Calculations on a near-interfacial As-centered dangling bond (back-bond atoms: 2 Ga) in Al2O3-covered, As-terminated GaAs(001) (0.7 Å into the GaAs from interface 1, the upper As-terminated (001) face of GaAs against Al2O3, total charge 0, reaction: among the atoms of As-H + HF, a step that breaks As-H and F-H and forms As-As and H-H) with HSE06 (remark: one path at one site in one model; the start was held apart, and is no minimum; not checked against measurements) yield a reactant-state energy measured from the neutral passivated site and a gas-phase HF molecule at infinite separation of -0.05 eV.

With HSE06, we obtain for the •Si≡N3 defect near the interface of Si3N4 on polar-face Al0.25Ga0.75N (1.0 Å into the amorphous Si3N4 from interface 2, the N face, (000-1), of Al0.25Ga0.75N against Si3N4, total charge 0, reaction: Si-H + HF → Si-F + H2) (remark: one path at one site in one model; not checked against measurements) a reactant-state energy measured from the neutral passivated site and a gas-phase HF molecule at infinite separation of -0.28 eV, a TS energy vs. isolated neutral passivated site + HF(g) of 1.67 eV, a final-state energy relative to the isolated neutral passivated site and gas-phase HF of -0.09 eV and a reaction energy for infinitely separated reactants and products of -1.23 eV.